Calculated properties

S2SbSc4Te2 [C2/m] by PET-OMat-S (machine-learned potential) => mean atomic volume 24.5 A^3/atom
Mo2Cr3C2 [C2/m] by DFT (r2SCAN) => mean atomic volume 10.4 A^3/atom